2H-MoTe2 in P63/mmc, Sn(Mo) defect, substituted fraction x = 1/8; r2SCAN+rVV10 (remark: doubtful: the moment doesn't fit the electron count, so bands are partly filled on this k-mesh); net spin moment of the cell: 0.667 μB; largest spin moment on one atom: 0.178 μB
Fe1 I4 Rb2 in P21, neutral V(Rb) defect (7-fold site), periodic cell with 28 atoms; HSE06; net spin moment of the cell: 17 μB; largest spin moment on one atom: 3.868 μB
Sr4HgSn2 in R-3m, Sb substituting for Sn, 1 in 8; MS1 (remark: doubtful); net spin moment of the cell: 1 μB
As2 In6 P1 Sb3 in Cm, neutral As(i) defect, periodic cell with 24 atoms; r2SCAN+D3(BJ); net spin moment of the cell: 1 μB; largest spin moment on one atom: 0.283 μB
Al3 Ga4 N3 P4 in Cm, C(N) defect (next to 4 Al), substituted fraction x = 1/9; PBEsol (remark: doubtful); net spin moment of the cell: 0.044 μB; largest spin moment on one atom: 0.030 μB
ScZr2In3 in Cmmm, Ti substituting for Sc, 1 in 6; HSE06 (remark: doubtful); net spin moment of the cell: 4.879 μB
coloradoite (HgTe), Ge(Te) defect, substituted fraction x = 1/27; r2SCAN+D3(BJ)-ATM (remark: doubtful); net spin moment of the cell: 0.498 μB; largest spin moment on one atom: 0.058 μB
As1 Cl5 Fr2 in I4mm, neutral V(Cl) defect (site 2 of 2), periodic cell with 32 atoms; r2SCAN+rVV10; net spin moment of the cell: 1 μB; largest spin moment on one atom: 0.352 μB
Ni2SiO4 spinel, Ag(Si) defect, substituted fraction x = 1/4; r2SCAN; net spin moment of the cell: 13 μB; largest spin moment on one atom: 1.615 μB
Cu1 O7 Rb4 Si2 in P-1, neutral V(Rb) defect (11-fold site), periodic cell with 28 atoms; r2SCAN (remark: doubtful); net spin moment of the cell: 0.144 μB; largest spin moment on one atom: 0.368 μB
Br6 Ca2 Mn1 in P-31m, neutral Ca(i) defect, periodic cell with 27 atoms; PBEsol+SOC; net spin moment of the cell: 13 μB; largest spin moment on one atom: 4.348 μB; largest orbital moment on one atom, in size: 0.067 μB
β-B3Si, Tl(Si) defect (site 1 of 2), substituted fraction x = 1/16; PBEsol (remark: doubtful: the cell isn't fully relaxed); net spin moment of the cell: 0.888 μB; largest spin moment on one atom: 0.091 μB
F6 Li1 Os1 in R-3, Cl(F) defect, x_Cl = 16.7%; r2SCAN; net spin moment of the cell: 3 μB; largest spin moment on one atom: 1.625 μB
corundum-type V2O3, N(O) defect, substituted fraction x = 1/24; HISS; net spin moment of the cell: 31 μB; largest spin moment on one atom: 1.672 μB
At1 Bi1 S1 in P21/m, Te(At) defect, substituted fraction x = 1/8; r2SCAN+D3(BJ); net spin moment of the cell: 1 μB; largest spin moment on one atom: 0.316 μB
Br1 H1 Hf1 S1, Ta(Hf) defect in a sheet, substituted fraction x = 1/9; r2SCAN; net spin moment of the cell: 1 μB; largest spin moment on one atom: 0.583 μB
CdGeP2 chalcopyrite, vanadium substitutional on Cd, x_V = 10%; r2SCAN; net spin moment of the cell: 3 μB; largest spin moment on one atom: 2.254 μB
Li5CrCl8 in Cmmm, neutral Cl vacancy (next to 5 Li), 28-atom cell; LDA; net spin moment of the cell: 7 μB; largest spin moment on one atom: 3.303 μB
Zr3GeO8 in I-42m, Co substituting for Ge, 1 in 4; r2SCAN+rVV10; net spin moment of the cell: 5 μB; largest spin moment on one atom: 3.155 μB
F6 Sr1 Ti1 in Fm-3m, vanadium substitutional on Ti, substituted fraction x = 1/4; vdW-DF-C09; net spin moment of the cell: 1 μB; largest spin moment on one atom: 0.935 μB
Ga3 In2 P1 Sb4 in Cm, neutral V(In) defect (site 1 of 2), periodic cell with 30 atoms; LDA (remark: doubtful); net spin moment of the cell: 0.000 μB; largest spin moment on one atom: 0.000 μB
Ca1 Mg2 Mn1 Se4 in Fmmm, neutral V(Mg) defect, periodic cell with 32 atoms; PBEsol; net spin moment of the cell: 1.997 μB; largest spin moment on one atom: 4.142 μB
Mg2 O4 Si1 in P-3m1, Cr(Si) defect, substituted fraction x = 1/6; r2SCAN; net spin moment of the cell: 2 μB
Ga2 N4 Sc1 Y1 in P2/m, neutral V(Y) defect, periodic cell with 32 atoms; PBEsol+SOC (remark: doubtful: the moment doesn't fit the electron count, so bands are partly filled on this k-mesh); net spin moment of the cell: 2.559 μB; largest spin moment on one atom: 0.226 μB; largest orbital moment on one atom, in size: 0.000 μB
fergusonite LuNbO4 in C2/c, Fe(Nb) defect, substituted fraction x = 1/4; r2SCAN; net spin moment of the cell: 3 μB; largest spin moment on one atom: 2.373 μB
Cl3 Ti1 in C2/c, neutral V(Cl) defect (site 1 of 3), periodic cell with 32 atoms; rMS-RPBEl; net spin moment of the cell: 9 μB; largest spin moment on one atom: 1.270 μB
BaOsCoO6 in P312, neutral Os interstitial, 27-atom cell; PBEsol+U; net spin moment of the cell: 9 μB; largest spin moment on one atom: 2.076 μB
H1 K1 S1 in Cmcm, Sb(S) defect, substituted fraction x = 1/8; LDA; net spin moment of the cell: 1 μB; largest spin moment on one atom: 0.625 μB
Ba2 Fe1 Nb1 O6 in Fm-3m, S(O) defect, substituted fraction x = 1/24; N12 (remark: not the ground state; doubtful: the moment doesn't fit the electron count, so bands are partly filled on this k-mesh); net spin moment of the cell: 19.88 μB; largest spin moment on one atom: 3.803 μB
LN-type ZnSnO3, Re(Zn) defect, substituted fraction x = 1/8; PBEsol; net spin moment of the cell: 3 μB
Mg2Zn4S3Se3 in Cm, neutral Zn vacancy (site 4 of 4), 24-atom cell; AM05; net spin moment of the cell: 0.004 μB; largest spin moment on one atom: 0.000 μB
Bi1 I1 O2 Ra1 in Cmcm, Te(I) defect, substituted fraction x = 1/8; SOGGA; net spin moment of the cell: 1 μB